compound  system  theory  remark  Φ [eV]  shift in work function (ΔΦ) caused by the surface modification [eV]
initially bare NiAl(110), after adsorbing 8.7 N per nm²  0.92 nm² cell  rev-vdW-DF2//r2SCAN+rVV10  a rebuilt layer, which a real surface needn't reach; r2SCAN+rVV10 missed its lab check on level shifts; r2SCAN+rVV10's magnetism here may be an artefact; this coverage is unstable against its neighbours, or a lower structure was missed  4.08  -0.81